When SiSn (space group P63mc) is calculated with GGA-PBE (remark: doubtful: the gap is so narrow that the bands may be crossed or inverted), the computed energy band gap is 0.12 eV.